{"formula": "AgGaP2S6", "sg": "C2", "case": "(001) surface", "xc": "r²SCAN+rVV10", "electron affinity by the slab's functional [eV]": 4.68, "ionisation energy by the slab's functional [eV]": 5.89}
{"formula": "Na3Ag3Bi2(0001) slab", "sg": "R-3m", "xc": "r²SCAN+rVV10", "electron affinity by the slab's functional [eV]": 3.20, "ionisation energy by the slab's functional [eV]": 3.56}